Computed values

We ran PET-OMAD-S (machine-learned potential) on InB<sub>3</sub>Sb<sub>2</sub>As<sub>2</sub> (R3m) and found that its minimum optical phonon frequency ω<sub>min</sub> at the Γ point (imaginary modes negative) is 43.73 cm⁻¹.
We ran DFT (PBEsol) on CsIn<sub>4</sub>I<sub>5</sub> (I4/m) and found that its minimum optical phonon frequency ω<sub>min</sub> at the Γ point (imaginary modes negative) is 12.23 cm⁻¹, its average electronic part of the relative permittivity is 6.524 and its static refractive index n(0) averaged over directions is 2.554.
When Ti<sub>3</sub>N (R-3c) is calculated with GFN1-xTB (tight binding), the minimum optical phonon frequency ω<sub>min</sub> at the Γ point (imaginary modes negative) is 160.8 cm⁻¹.
We ran r2SCAN meta-GGA on YRu<sub>2</sub>GeSi (I4mm) ((001) plane strained biaxially by +1%) and found that its minimum optical phonon frequency ω<sub>min</sub> at the Γ point (imaginary modes negative) is 125.2 cm⁻¹.
When Ta<sub>4</sub>WTi (P4/mmm) is calculated with DFT (PBEsol), the minimum optical phonon frequency ω<sub>min</sub> at the Γ point (imaginary modes negative) is 55.09 cm⁻¹, the basal-plane ρ<sub>e</sub>-ph at room temperature is 33.56 μΩ·cm, the phonon contribution to the c-axis resistivity at room temperature is 45.84 μΩ·cm, the electron-phonon coupling constant λ is 1.545 and the mean free path of electrons at room temperature is 1.693 nm.
When VRu3 (Pm-3m) is calculated with MACE-MPA-0 (machine-learned potential), the minimum optical phonon frequency ω<sub>min</sub> at the Γ point (imaginary modes negative) is 93.41 cm⁻¹.
We ran r2SCAN meta-GGA on Si (Ia-3) (-1.5% uniaxial strain along [001]) and found that its minimum optical phonon frequency ω<sub>min</sub> at the Γ point (imaginary modes negative) is 174.0 cm⁻¹.
We ran DFT (PBEsol) on KLaSe2 (P-3m1) and found that its minimum optical phonon frequency ω<sub>min</sub> at the Γ point (imaginary modes negative) is 68.82 cm⁻¹, its average electronic part of the relative permittivity is 5.335, its average κ<sub>L</sub> at room temperature is 2.711 W/mK, its lattice thermal conductivity perpendicular to the c axis at room temperature is 3.472 W/mK, its c-axis phonon thermal conductivity κ<sub>ph</sub> at room temperature is 1.188 W/mK and its κ<sub>l</sub>,avg (300 K, no isotope scattering) is 2.739 W/mK.
We ran MACE-MPA-0 (machine-learned potential) on cadmium aluminum sulfide (P-42m) and found that its minimum optical phonon frequency ω<sub>min</sub> at the Γ point (imaginary modes negative) is 74.88 cm⁻¹.
We ran r2SCAN meta-GGA on Cs2HgGeSe4 (I-42m) (-2.4% uniaxial strain along [110]) and found that its minimum optical phonon frequency ω<sub>min</sub> at the Γ point (imaginary modes negative) is 33.39 cm⁻¹, its average electronic part of the relative permittivity is 5.117 and its static refractive index n(0) averaged over directions is 2.262.
When SrNiGeN (P4/nmm) is calculated with SevenNet-0 (machine-learned potential), the minimum optical phonon frequency ω<sub>min</sub> at the Γ point (imaginary modes negative) is 70.84 cm⁻¹.
We ran DFT (PBEsol) on Cd<sub>3</sub>Hg<sub>2</sub>Te<sub>5</sub> (R3m) and found that its minimum optical phonon frequency ω<sub>min</sub> at the Γ point (imaginary modes negative) is 18.38 cm⁻¹, its average κ<sub>L</sub> at room temperature is 2.071 W/mK, its lattice thermal conductivity perpendicular to the c axis at room temperature is 2.329 W/mK and its κ<sub>l</sub>,avg (300 K, no isotope scattering) is 2.089 W/mK.